γ-InSe (R3m) with As on 6.25% of the Se sites (1.1×10²¹ cm⁻³) (bulk layered crystal, periodic array of neutral dopants, site beside 3 In (in its layer's lower half, along z), at the undoped r2SCAN+rVV10 lattice, site symmetry 3m, no spin-orbit coupling) was studied in TASK on r2SCAN+rVV10 geometries (remark: not checked against measurements; another form is close in energy, and other methods may prefer it), where its doping shift ΔE_v of the lowest-energy component of the split VB edge equals -1.085 eV, its Bloch spectral weight of the lowest level of the split VBM equals 7 %, its shift of the second-lowest VBM sublevel (doped − undoped) equals 0.262 eV and its VBM spectral weight (second split component from the bottom) equals 91 %.
AlP:Ge (F-43m, N_Ge = 7.6×10²⁰ cm⁻³, 3.12% of P sites) (ordered neutral dopants, r2SCAN lattice parameters of the pristine host, site symmetry -43m, spin-orbit coupling neglected) was studied in r2SCAN (remark: not checked against measurements; another form is close in energy, and other methods may prefer it; its carriers are neither clearly free nor bound; the valence band edge is ill-defined), where its doping-induced valence-band-edge shift ΔE_v for the lowest split component (minority spin) equals -0.233 eV, its minority-spin spectral weight of the lowest VBM sublevel equals 49 %, its doping-induced energy shift of the second-lowest VBM sublevel, minority spin equals 0.412 eV and its spectral weight of the 2nd-lowest sublevel of the split VB edge for minority spin equals 50 %.
Within r2SCAN, heavily O-doped Si3Ge (P-4m2) with 2.08% substitution on the Si sublattice (7.5×10²⁰ cm⁻³) (ordered alloy, periodic neutral dopants, site beside 2 Si and 2 Ge, undoped r2SCAN lattice, site symmetry mm2, no SOC) (remark: not checked against measurements; the valence band edge is ill-defined) is found to have a doping shift ΔE_v of the lowest-energy component of the split VB edge of -0.244 eV, a Bloch spectral weight of the lowest level of the split VBM of 24 %, a shift of the second-lowest VBM sublevel (doped − undoped) of -0.171 eV, a VBM spectral weight (second split component from the bottom) of 43 %, a doping shift of the third-lowest level of the split valence-band edge of 0.473 eV and a spectral weight of level 3 (third-lowest in energy) of the split valence band edge of 20 %.
GaAlAs2 (P-4m2) with Cd on 6.25% of the Ga sites (6.8×10²⁰ cm⁻³) (ordered alloy, periodic array of neutral dopants, at the undoped r2SCAN lattice, no spin-orbit coupling) was studied in LAK on r2SCAN geometries (remark: not checked against measurements), where its doping shift ΔE_v of the lowest-energy component of the split VB edge equals -0.523 eV, its Bloch spectral weight of the lowest level of the split VBM equals 9 %, its shift of the second-lowest VBM sublevel (doped − undoped) equals 0.122 eV and its VBM spectral weight (second split component from the bottom) equals 90 %.
SiC (polytype 4H, P63mc) with 7.6×10²⁰ cm⁻³ of Cd impurities at 1.56% occupancy of the C sublattice (ordered neutral h-site dopants, 4 Si neighbors, undoped-host lattice (r2SCAN), site sym. 3m, w/o SOC) was studied in r2SCAN (remark: not checked against measurements), where its doping-induced shift of the lowest level of the split valence band edge (majority spin) equals -0.109 eV, its majority-spin VB edge spectral weight in the lowest split component equals 87 %, its energy of the second-lowest majority-spin VBM-derived level relative to the undoped VBM equals 1.769 eV and its majority-spin spectral weight of the second-lowest level of the split valence band edge equals 7 %.
Within HSE06 on r2SCAN geometries, SiC (polytype 4H, P63mc) with 7.6×10²⁰ cm⁻³ of O impurities at 1.56% occupancy of the Si sublattice (periodic dopant array (neutral), hexagonal site, first shell 4 C, lattice not relaxed for doping (undoped r2SCAN), Cs point group at the site, without SOC) (remark: not checked against measurements; another form is close in energy, and other methods may prefer it) is found to have a doping-induced valence-band-edge shift ΔE_v for the lowest split component (minority spin) of 0.006 eV, a minority-spin spectral weight of the lowest VBM sublevel of 43 %, a doping-induced energy shift of the second-lowest VBM sublevel, minority spin of 0.094 eV and a spectral weight of the 2nd-lowest sublevel of the split VB edge for minority spin of 41 %.
heavily C-doped InAlP2 (P-4m2) with 6.25% substitution on the Al sublattice (6.8×10²⁰ cm⁻³) (ordered-alloy crystal, periodically repeated neutral dopant, fixed undoped r2SCAN cell, mirror-only (m) site, no spin–orbit coupling) was studied in r2SCAN (remark: not checked against measurements; another form is close in energy, and other methods may prefer it), where its doping-induced shift of the lowest level of the split valence band edge (majority spin) equals 0.008 eV, its majority-spin VB edge spectral weight in the lowest split component equals 47 %, its energy of the second-lowest majority-spin VBM-derived level relative to the undoped VBM equals 0.081 eV, its majority-spin spectral weight of the second-lowest level of the split valence band edge equals 30 %, its doping-induced shift of the third-lowest split valence-band-edge level (majority spin) equals 0.478 eV and its spectral weight of the third-lowest level into which the valence band edge splits, majority spin equals 10 %.
hexagonal 2H-WSe2 (P63/mmc) with W sites 4.17% occupied by Os (6.7×10²⁰ dopants/cm³) (bulk layered host, neutral dopants in periodic supercell geometry, lattice held at undoped r2SCAN+rVV10 values, site sym. mm2, w/o SOC) was studied in TASK on r2SCAN+rVV10 geometries (remark: not checked against measurements), where its doping shift ΔE_v of the lowest-energy component of the split VB edge equals -0.088 eV, its Bloch spectral weight of the lowest level of the split VBM equals 87 %, its shift of the second-lowest VBM sublevel (doped − undoped) equals 0.351 eV and its VBM spectral weight (second split component from the bottom) equals 9 %.
Within HSE06 on r2SCAN geometries, Ge:V (Fd-3m, 3.12 at.% substitutional, N_V = 1.4×10²¹ cm⁻³) (periodically repeated neutral dopants, lattice constants fixed at the undoped r2SCAN values, no SOC, L-point conduction band edge) (remark: not checked against measurements) is found to have a doping-induced shift of the lowest level of the split valence band edge (majority spin) of -0.340 eV, a majority-spin VB edge spectral weight in the lowest split component of 74 %, an energy of the second-lowest majority-spin VBM-derived level relative to the undoped VBM of 1.327 eV, a majority-spin spectral weight of the second-lowest level of the split valence band edge of 8 %, a doping-induced shift of the third-lowest split valence-band-edge level (majority spin) of 1.902 eV and a spectral weight of the third-lowest level into which the valence band edge splits, majority spin of 14 %.